amorphous SiO2 film on amorphous InGaZnO4, In atom (bonded to 3 O at 2.03 to 2.18 Å and 1 In at 2.75 Å; 2.9 Å from the defect's centre; 1.1 Å into the amorphous InGaZnO4 from the interface) at an O vacancy with added H (charge +1; 1.3 Å into the amorphous SiO2 from the interface) in a stack / HSE06 ΔSCF (remark: atoms' shifts narrowly missed their lab check; one small model of the interface; includes a wider rearrangement of the stack; atoms move off their sites; the passivant doesn't stay bonded at the defect; a lower structure may be missing) / core-level In 3d binding-energy shift (relative to the mean line inside the amorphous InGaZnO4 without the defect) 0.74 eV